Simulation summary

polar orthorhombic (Pca21) HfO2 with Gd on 12.5% of the cation sites and Nb on 12.5% of the cation sites, unstressed, disorder represented by a single Hf24Gd4Nb4O64 quasirandom cell by DFT (PBEsol) (remark: not checked against measurements) → bulk modulus K (VRH) 195 GPa, arithmetic mean of the Voigt and Reuss shear moduli 100 GPa
substitutional chlorine impurity (Cl_O) in amorphous In-Ga-Zn-O of composition In:Ga:Zn = 1:3:2, on O site, pre-defect bond distances 1.82 Å to Ga and 1.99/2.00/2.02 Å to Zn by HISS (remark: a learned potential made the glass; not checked against measurements; one site in one model) → reaction energy for filling the oxygen vacancy with ½Cl2 (charge state 0 → +1, Fermi level at the CBM, negative if favorable) -0.94 eV, reaction energy for filling the oxygen vacancy with ½Cl2 (charge state +2 → +1, Fermi level at the CBM, negative if favorable) -2.05 eV
bare MgO (100) substrate, C atom (bonded to H, 2 C and Zr; one of 5 alike) of intact adsorbed ZrCp(NMe2)3, adsorbed at an areal density of 0.71/nm² by PBEsol ΔSCF on r²SCAN+rVV10 geometries (remark: its lab check passed, but had no case like this; a bond of the surface opens) → carbon 1s ionisation energy referred to the adsorbate-free surface's vacuum level after calibration against a single measured line 289.03 eV
gaseous NClBr, name: bromochloronitrogen by ωB97X-D3(BJ) → zero-point energy 0.103 eV
amorphous Al2SiO5, reaction Si-O + HF → Si-F + H-O of one molecule with one Si-O bond, at one 1.7 Å bond picked as typical, with the attacked Si bonded to 4 O, and the leaving O to 2 Si and 1 Al at angles of 92° and 139° to the bond by transition-state theory on r²SCAN+rVV10 (remark: not checked against measurements; a learned potential made the glass; other bonds change too; the search is unsure in glasses with a metal; includes a lasting rearrangement of the glass; no tunnelling or back reaction) → base-10 logarithm of the per-bond reaction rate in s⁻¹ under equilibrium with the gas phase (p = 1 bar, T = 400 °C) -2.1, base-10 logarithm of the per-bond reaction rate in s⁻¹ under equilibrium with the gas phase (p = 1 bar, T = 900 °C) 1.2
gaseous AlBr2I, name: dibromoiodoaluminium by PBE0-D3(BJ)//ωB97X-D3(BJ) (remark: not checked against measurements) → vertical electron affinity 0.43 eV, adiabatic electron affinity 1.71 eV, VDE of the anion 2.74 eV
gaseous InMeI, name: iodo(methyl)indium by ωB97M-V//ωB97X-D3(BJ) → In 5s AO contribution to the ionized MO (vertical ionization) 30 %, In 5p AO contribution to the ionized MO (vertical ionization) 25 %, I 5p AO contribution to the ionized MO (vertical ionization) 18 %, C 2p AO contribution to the ionized MO (vertical ionization) 16 %, share of the vertical-ionization hole orbital not accounted for by the isolated atoms' occupied shells 6 %, rms radius of the orbital vacated by ionization without geometry relaxation 2.2 angstrom
polar orthorhombic (Pca21) Hf0.5Zr0.5O2 with Y on 3.12% of the cation sites and H on 1.56% of the anion sites, unstressed, disorder represented by a single Zr16Hf15YO63H quasirandom cell by r²SCAN+rVV10 (remark: not checked against measurements) → orientationally averaged ε_∞ 4.88
the gas-phase reaction InH3 → InH2 + H by r²SCAN-D4//PBE0-D3(BJ) (remark: not checked against measurements) → BDE at 298 K 289.4 kJ mol⁻¹
clean germanium (100) surface with buckled dimers in a p(2×2) arrangement, etch step XeF2(g) → 2 F (each on 1 Ge) + Xe (near the surface, with no covalent bond to it) (XeF2 breaking its Xe-F bond), A_cell = 1.28 nm² by r²SCAN+rVV10 (remark: its k-points omit Γ, so the gap may be too wide) → highest occupied orbital energy of the initial slab on the absolute vacuum scale -4.99 eV, energy of the lowest unoccupied state of the initial slab, referenced to vacuum -4.57 eV
CsCl-type NiAl, aluminum-site zinc by DFT (PBEsol) (remark: not checked against measurements) → hydrostatic strain-induced shift in formation energy at ΔV/V = -1.5% -8 meV, hydrostatic strain-induced shift in formation energy at ΔV/V = +1.5% 7 meV, E_f(ε) − E_f(0) for biaxial strain ε = -2% in the (001) plane -23 meV, E_f(ε) − E_f(0) for biaxial strain ε = +2% in the (001) plane -8 meV, ΔE_f at -1% strain under uniaxial stress along [100] -2 meV, ΔE_f at +1% strain under uniaxial stress along [100] 0 meV
CH4 adsorbed on CoAl(110) exposing both Al and Co atoms by rev-vdW-DF2 → C-H bond length of the adsorbed species 1.10 angstrom
Si DB with N_2O backbonding near the Si2N2O/Si(001) interface, 3.4 Å into the amorphous Si2N2O from interface 2, total charge 0, reaction: Si-H + HF → Si-F + H2 by r²SCAN+rVV10 + transition-state theory with a kT/h prefactor (remark: one path at one site in one model; not checked against measurements) → log10 k_−1 (k_−1 in s⁻¹, reverse step, ZPE-corrected) at 125 °C -15.4, log10 k_−1 (k_−1 in s⁻¹, reverse step, ZPE-corrected) at 400 °C -3.6
oxygen vacancy near the a-HfO2/a-In3GaZn2O8 interface, interface 2, depth 5.5 Å into a-In3GaZn2O8, CN(Ga) = 1, CN(In) = 1, CN(Zn) = 1 by r2SCAN meta-GGA (remark: one site in one model; one charge is only metastable; the glass itself may hold the carrier; a nearby site is lower; a lower state of another sort isn't counted; not converged with the cell's size; a lower structure may be missing; the same calculation in HSE06 missed its lab check) → thermodynamic charge-state transition energy (+2/+1) measured from the valence band top of amorphous In3GaZn2O8 1.85 eV, thermodynamic charge-state transition energy (+2/0) measured from the valence band top of amorphous In3GaZn2O8 1.63 eV
the gas-phase dissociative electron attachment e⁻ + OsI → Os + I⁻ by r²SCAN-D4//ωB97X-D3(BJ) (remark: not checked against measurements; includes a large, rough spin-orbit shift; an electronic state is unsure) → minimum energy thermochemically required for the reaction at 0 K -0.22 eV
second transition state in the aqueous cleavage of the Si-O bond of Si(OSiH3)2(CH3)-OSiH3 (a cluster model of a low-k organosilicate) by water, 3 further explicit waters, in pure water, associative path; at this point: H transfer by ωB97M-V/SMD//B3LYP-D4 → Wiberg bond order (WBO) of the silicon–oxygen bond to the leaving group 0.51, IAO net charge q(Si) of the central atom 1.77 e, IAO-derived partial atomic charge on the O being displaced -1.01 e
B-doped Σ9 (221)[1-10] symmetric tilt grain boundary in bcc Mo, interstitial solute, 3.36×10¹⁴ atoms/cm² by PBEsol + Landauer transport (remark: the same calculation in r2SCAN missed its lab check on pure metals' clean boundaries; the solute changed the boundary's structure; may not be converged) → impurity-induced excess boundary resistance (resistance × area) 0.155 fΩ m², resistance-area product 1.00 fΩ m², mean electron reflectance 55.4 %, area-normalised Landauer conductance, G/A 0.5532 ×10¹⁵ S/m²
SiON wet-etch step in which F⁻ cleaves the Si-N bond of the model cluster Si(OSiH3)2(NH2)-NHSiH3 in water, 3 extra explicit H2O, [etchant] = 1 M, associative alternative to the lowest pathway found by r²SCAN-D4/SMD//B3LYP-D4 (remark: this method missed its lab check; ωB97M-V's Si-N barriers are far below those from measured etch rates) → largest free energy barrier at 25 °C measured from the reactants or any preceding minimum 78.1 kJ mol⁻¹
Pd5Al in Pnma by rev-vdW-DF2 → volume 14.7 Å3/atom
α-cristobalite SiO2(101) surface with 4.9 single silanol groups per nm², surface O atom (bonded to Si, and to Hf of the adsorbate; 0.3 Å below the adsorbate-free surface's top heavy atom) beside the adsorbed product of the step Hf-O-H* + SiH3(NiPr2) → Hf-O-SiH3* + HNiPr2 (earlier: HfCl4 binds at O-H and loses Cl as HCl, then H2O replaces the grafted group's Cl with OH, releasing HCl (three times)), adsorbed at an areal density of 0.61/nm² by PBEsol ΔSCF on r²SCAN+rVV10 geometries (remark: its lab check passed, but had no case like this; the product may have lower forms) → oxygen 1s ionisation energy referred to the adsorbate-free surface's vacuum level after calibration against a single measured line 537.20 eV, O 1s chemical shift referenced to the substrate's own O 1s line -0.74 eV
Si4O5N2 on a Si(001) substrate, Si dangling bond (backed by three Si, a model of the Pb1 centre) near the interface, 1.0 Å into the Si from interface 2, total charge 0, reaction: Si-H + H2O → Si-OH + H2 by r²SCAN + transition-state theory with a kT/h prefactor (remark: one path at one site in one model; the bonds that change differ from those named; the products have a lower arrangement; not checked against measurements) → log10 k_−1 (k_−1 in s⁻¹, reverse step, ZPE-corrected) at 125 °C -5.1, log10 k_−1 (k_−1 in s⁻¹, reverse step, ZPE-corrected) at 400 °C 2.5
LaSi2 in I41/amd, missing lanthanum atom by r2SCAN meta-GGA → defect relaxation volume (96-site supercell) -7.0 Å³
(010)-oriented monoclinic HfO2 between two (001)-oriented TiN electrodes with O added at an areal density of 3.7 nm⁻², N atom (bonded to 4 Ti at 1.98 to 2.19 Å and 1 La at 2.50 Å; bonded to the added La; in the electrode's outer plane) at La on Ti's site (0.5 Å outside the electrode's outer plane) in a stack by PBEsol ΔSCF on r²SCAN geometries (remark: atoms' shifts narrowly missed their lab check; one small model of the interface) → XPS binding energy of N 1s with respect to the Fermi level, calibrated to a single experimental line 396.41 eV, N 1s core-level shift (CLS) referenced to the mean binding energy within the electrode in the absence of the defect -0.97 eV, initial-state part of ΔE_B(N 1s) w.r.t. the mean E_B of interior electrode sites with the defect absent -0.91 eV, N 1s final-state shift vs. the mean peak position in the electrode interior in the absence of the defect -0.06 eV
clean W(110), reaction MoO2Cl2 → MoO2Cl2* (between the inhibitors) at a full inhibitor layer of acetylacetone (enol) (bound by Hacac → C5H7O2* + ½ H2; 2.7 per nm²), in-plane cell area 1.48 nm² by rev-vdW-DF2//r²SCAN+rVV10 (remark: not checked against measurements) → adsorbed-product state energy with respect to the isolated reactants -2.45 eV